Simulation summary

Br1 H3 K4 (space group Pmmm, no. 47) / r2SCAN meta-GGA / D_calc: 1.820 g/cm³ / average distance from each atom to its closest neighbor: 2.895 Å / length of lattice vector a: 4.175 Å / lattice parameter b: 6.162 Å / c lattice constant: 8.486 Å / K–neighbour distance averaged over the 6 closest atoms: 3.014 Å
Sn5SiC6 (space group Cm) / DFT (PBEsol) / D_calc: 6.322 g/cm³ / average distance from each atom to its closest neighbor: 1.863 Å / length of lattice vector a: 6.260 Å / lattice parameter b: 10.10 Å / c lattice constant: 6.258 Å / β angle of the conventional unit cell: 112.9 °
In1 Nb1 O3 (space group P4mm, no. 99) / HSE06 hybrid DFT / D_calc: 5.122 g/cm³ / average distance from each atom to its closest neighbor: 2.034 Å / length of lattice vector a: 3.808 Å / c lattice constant: 5.717 Å / mean bond length between the In site and its 8 nearest neighbours: 2.893 Å
Ge1 Hf2 O8 Si1 (space group I4̄m2, no. 119) / r2SCAN meta-GGA / D_calc: 7.295 g/cm³ / average distance from each atom to its closest neighbor: 1.754 Å / length of lattice vector a: 6.607 Å / c lattice constant: 6.108 Å / Si–neighbour distance averaged over the 4 closest atoms: 1.632 Å / Ge–neighbour distance averaged over the 4 closest atoms: 1.735 Å